Calculated properties

[PET-MAD-S 1.6 (machine-learned potential)] rhombohedral ordered In₀.₂Ga₀.₄Al₀.₄As in No. 160: formation enthalpy = -0.48 eV/atom
[PBE] tetragonal Fe₂SbO₅ in No. 141 (remark: doubtful: it includes the strain energy of another functional's geometry): formation enthalpy = -1.04 eV/atom
[LDA] orthorhombic PbGeO₂ in No. 36 (remark: doubtful: it includes the strain energy of another functional's geometry): formation enthalpy = -1.28 eV/atom
[PBEsol+D3(BJ)] hexagonal Ga₂AlAs₃ in No. 186: formation enthalpy = -0.29 eV/atom
[PBEsol] Na2SbNbO6 in P4/mmm: formation enthalpy = -2.04 eV/atom
[PBEsol] tetragonal Ti₂RuAl in No. 123 (remark: doubtful: it includes the strain energy of another functional's geometry): formation enthalpy = -0.49 eV/atom
[LDA] orthorhombic NaLaI₄ in No. 26: formation enthalpy = -1.74 eV/atom
[LDA] tetragonal tungsten trioxide in No. 129: formation enthalpy = -2.53 eV/atom; vs expt.: WO3 (yellow, P21/c): formation enthalpy = -840 kJ/mol, or -2.18 eV/atom (298 K)